DFT results

| Crystal | Symmetry | Method | Result |
|---|---|---|---|
| Ba2PdScO6 | Fm-3m | r²SCAN | field gradient Vzz (Ba) 0.00 ×10²¹ V/m²; field gradient Vzz (Pd) 0.00 ×10²¹ V/m²; field gradient Vzz (Sc) 0.00 ×10²¹ V/m²; field gradient Vzz (O) 11.3 ×10²¹ V/m²; field gradient's asymmetry (O) 0.00; quadrupole coupling size (O) 7.02 MHz |
| NH₄B₆PO₁₀(OH)₄·H₂O | No. 2 | r2SCAN+rVV10 | field gradient Vzz (N) -0.56 ×10²¹ V/m²; field gradient's asymmetry (N) 0.33; quadrupole coupling size (N) 0.279 MHz; highest NQR line (N) 0.232 MHz; field gradient Vzz (P) 1.58 ×10²¹ V/m²; field gradient's asymmetry (P) 0.32 |
| intermetallic Mg₃Zr₁₂Ti | No. 123 | r²SCAN | field gradient Vzz (Ti) -1.43 ×10²¹ V/m²; field gradient's asymmetry (Ti) 0.00; quadrupole coupling size (Ti) 8.57 MHz; highest NQR line (Ti) 1.84 MHz |
| Ba₂CdTeO₆ | No. 148 | r²SCAN | field gradient Vzz (Te) 0.076 ×10²¹ V/m²; field gradient's asymmetry (Te) 0.00; field gradient Vzz (O) 12.2 ×10²¹ V/m²; field gradient's asymmetry (O) 0.00; quadrupole coupling size (O) 7.54 MHz; highest NQR line (O) 2.26 MHz |
| La₄GeSb₂Se | No. 10 | r2SCAN+rVV10 | field gradient Vzz (Ge) -1.07 ×10²¹ V/m²; field gradient's asymmetry (Ge) 0.30; quadrupole coupling size (Ge) 5.06 MHz; highest NQR line (Ge) 0.836 MHz; field gradient Vzz (Se) 1.97 ×10²¹ V/m²; field gradient's asymmetry (Se) 0.87 |
| zirconium titanium nickel phosphide ZrTi₂Ni₄P₄ | No. 6 | r²SCAN | field gradient Vzz (Zr) 5.52 ×10²¹ V/m²; field gradient's asymmetry (Zr) 0.88; quadrupole coupling size (Zr) 23.5 MHz; highest NQR line (Zr) 6.34 MHz |
| Ba3CaIrO6 | R-3c | r²SCAN | field gradient Vzz (Ba) -12.1 ×10²¹ V/m²; field gradient's asymmetry (Ba) 0.94; quadrupole coupling size (Ba) 69.1 MHz; highest NQR line (Ba) 39.3 MHz; field gradient Vzz (Ca) -5.96 ×10²¹ V/m²; field gradient's asymmetry (Ca) 0.06 |
| ordered Hf₀.₅Ti₀.₅Rh | No. 63 | r²SCAN | field gradient Vzz (Hf) 5.12 ×10²¹ V/m²; field gradient's asymmetry (Hf) 0.11; quadrupole coupling size (Hf) 418 MHz; highest NQR line (Hf) 89.4 MHz; field gradient Vzz (Ti) -0.82 ×10²¹ V/m²; field gradient's asymmetry (Ti) 0.22 |